Simulation summary

Formula & experiment & Method & Remark & Result \\
\hline
Cd0.1875Mg0.8125S/Hg0.125Mg0.875S on ZnSe(001) & - & HSE06 + spin-orbit coupling & - & band offset CBM(Hg0.125Mg0.875S) − CBM(Cd0.1875Mg0.8125S) -0.330 eV; band offset VBM(Cd0.1875Mg0.8125S) − VBM(Hg0.125Mg0.875S) -0.143 eV; calculated E_g(Cd0.1875Mg0.8125S) 3.888 eV; calculated E_g(Hg0.125Mg0.875S) 3.415 eV \\
KTa0.25Nb0.75O3–LaGaO3 heterointerface on K0.5Ag0.5NbO3(001) & - & a dielectric-dependent hybrid + spin-orbit coupling & this method failed a lab check: barrier for electrons & band offset CBM(LaGaO3) − CBM(KTa0.25Nb0.75O3) 2.407 eV \\
GaAs0.375P0.625–GaAs heterointerface on GaAs(001) & - & HSE06 + spin-orbit coupling & - & band offset CBM(GaAs) − CBM(GaAs0.375P0.625) -0.216 eV; band offset VBM(GaAs0.375P0.625) − VBM(GaAs) -0.161 eV; calculated E_g(GaAs0.375P0.625) 1.682 eV; calculated E_g(GaAs) 1.304 eV \\
AlAs–In0.3125Al0.6875P heterointerface on GaAs(001) & - & HSE06 + spin-orbit coupling & - & band offset CBM(In0.3125Al0.6875P) − CBM(AlAs) -0.135 eV; band offset VBM(AlAs) − VBM(In0.3125Al0.6875P) 0.250 eV; calculated E_g(AlAs) 1.971 eV; calculated E_g(In0.3125Al0.6875P) 2.087 eV \\
CdSe/CdS0.375Te0.625 on GaSb(001) & - & HSE06 + spin-orbit coupling & - & band offset CBM(CdS0.375Te0.625) − CBM(CdSe) 0.330 eV; band offset VBM(CdSe) − VBM(CdS0.375Te0.625) -0.606 eV; calculated E_g(CdSe) 1.388 eV; calculated E_g(CdS0.375Te0.625) 1.112 eV \\
β-Al0.25Ga1.75O3–β-Al1.5Ga0.5O3 heterointerface on β-Al1.25Ga0.75O3(−201) & - & a dielectric-dependent hybrid + spin-orbit coupling & - & band offset CBM(β-Al1.5Ga0.5O3) − CBM(β-Al0.25Ga1.75O3) 1.102 eV; calculated E_g(β-Al0.25Ga1.75O3) 5.501 eV; calculated E_g(β-Al1.5Ga0.5O3) 6.984 eV \\
GaSb–CdSe heterointerface on CdSe(110) & - & HSE06 + spin-orbit coupling & this method failed a lab check: barrier for electrons & band offset CBM(CdSe) − CBM(GaSb) -0.671 eV \\
Al0.625Ga0.375P–Al0.375Ga0.625P heterointerface on GaP(001) & - & HSE06 + spin-orbit coupling & - & band offset CBM(Al0.375Ga0.625P) − CBM(Al0.625Ga0.375P) 0.156 eV; band offset VBM(Al0.625Ga0.375P) − VBM(Al0.375Ga0.625P) -0.147 eV; calculated E_g(Al0.625Ga0.375P) 2.206 eV; calculated E_g(Al0.375Ga0.625P) 2.215 eV \\
Al0.9375Ga0.0625As–In0.1875Ga0.8125As heterointerface on GaAs(001) & - & HSE06 + spin-orbit coupling & - & band offset CBM(In0.1875Ga0.8125As) − CBM(Al0.9375Ga0.0625As) -0.313 eV; band offset VBM(Al0.9375Ga0.0625As) − VBM(In0.1875Ga0.8125As) -0.621 eV; calculated E_g(Al0.9375Ga0.0625As) 1.968 eV; calculated E_g(In0.1875Ga0.8125As) 1.035 eV \\
Si–Si0.53125Ge0.46875 heterointerface on Si0.28125Ge0.71875(001) & - & HSE06 + spin-orbit coupling & - & band offset CBM(Si0.53125Ge0.46875) − CBM(Si) 0.407 eV; band offset VBM(Si) − VBM(Si0.53125Ge0.46875) -0.226 eV; calculated E_g(Si) 0.648 eV; calculated E_g(Si0.53125Ge0.46875) 0.830 eV \\
KNbO3/CaZrO3 on CaZrO3(001) & - & a dielectric-dependent hybrid + spin-orbit coupling & this method failed a lab check: barrier for electrons & band offset CBM(CaZrO3) − CBM(KNbO3) 2.739 eV \\
GaAs0.75P0.25–In0.125Ga0.875As heterointerface on GaAs(001) & - & HSE06 + spin-orbit coupling & - & band offset CBM(In0.125Ga0.875As) − CBM(GaAs0.75P0.25) -0.285 eV; band offset VBM(GaAs0.75P0.25) − VBM(In0.125Ga0.875As) -0.132 eV; calculated E_g(GaAs0.75P0.25) 1.506 eV; calculated E_g(In0.125Ga0.875As) 1.089 eV \\
ZnSe/GaAs on ZnSe0.9375Te0.0625(110) & the interface of GaAs with ZnSe: conduction band offset = 0.05 eV (ZnSe's edge is the higher, (100) face, crystalline ZnSe on GaAs(100), photoemission) & HSE06 + spin-orbit coupling & this method failed a lab check: barrier for electrons & band offset CBM(GaAs) − CBM(ZnSe) -0.087 eV \\
In0.6875Al0.3125As–In0.9375Ga0.0625As0.4375P0.5625 heterointerface on InP(001) & - & HSE06 + spin-orbit coupling & - & band offset CBM(In0.9375Ga0.0625As0.4375P0.5625) − CBM(In0.6875Al0.3125As) -0.160 eV; band offset VBM(In0.6875Al0.3125As) − VBM(In0.9375Ga0.0625As0.4375P0.5625) 0.078 eV; calculated E_g(In0.6875Al0.3125As) 1.003 eV; calculated E_g(In0.9375Ga0.0625As0.4375P0.5625) 0.921 eV \\
Al0.5Ga0.5N–Al0.625Ga0.375N heterointerface on Al0.9375Ga0.0625N(0001) & - & HSE06 + spin-orbit coupling & - & band offset CBM(Al0.625Ga0.375N) − CBM(Al0.5Ga0.5N) 0.180 eV; calculated E_g(Al0.5Ga0.5N) 4.360 eV; calculated E_g(Al0.625Ga0.375N) 4.683 eV \\
MgS0.6875Se0.3125–Ge heterointerface on Ge(110) & - & HSE06 + spin-orbit coupling & this method failed a lab check: barrier for electrons & band offset CBM(Ge) − CBM(MgS0.6875Se0.3125) -0.443 eV \\